Simulation summary

HSE06 on r2SCAN+rVV10 geometries gives La/F co-substituted tetragonal ZrO2 of space group P42/nmc, with La on 3.12% of cation sites and F on 1.56% of anion sites (fully relaxed Zr31LaO63F supercell, one special quasi-random structure) (remark: not checked against measurements) a computed band gap (counting any defect levels) of 5.6 eV.
HSE06 predicts that the N_O defect in a-In-Ga-O (In/Ga = 1/2) (site: O, original coordination: 4 Ga (1.88, 1.94, 2.03, 2.07 Å)) (remark: a learned potential made the glass; not checked against measurements, and a related check on crystals missed; one site in one model) has a ΔE_rxn of O vacancy filling (½N2 reference, charge 0 → -1, E_F = E_C, negative when favored) of 0.31 eV and a ΔE_rxn of O vacancy filling (½N2 reference, charge +2 → -1, E_F = E_C, negative when favored) of 0.00 eV.
ωB97X-D3(BJ) gives gaseous SiOCl2⁺ (doublet, cation of: dichlorooxosilicon) a Hirshfeld charge on Si of 0.72 e, a Hirshfeld charge on O of -0.04 e, a charge on each chlorine atom by Hirshfeld partitioning of 0.16 e, a Hirshfeld spin density on Si of 0.05, a Hirshfeld spin density on O of 0.89 and an integrated spin density on each Cl atom (Hirshfeld partitioning) of 0.03.
r2SCAN gives an O atom (bonded to 2 In, 1 Ga and 1 Zn; 3.32 Å from the defect) at interstitial H (charge -1; as H on metal; nearest metals In at 1.8 Å, Ga at 2.1 Å, Ga at 2.6 Å, Ga at 2.8 Å and Ga at 2.8 Å) in InGaZnO4 (amorphous, quench rate = 3 K/ps) (remark: such values missed their lab check; a learned potential made the glass; usually not the lowest form at this charge; includes a lasting rearrangement of the glass) a ¹⁷O C_Q of -3.30 MHz and an asymmetry η_Q of the quadrupole coupling tensor of 0.73.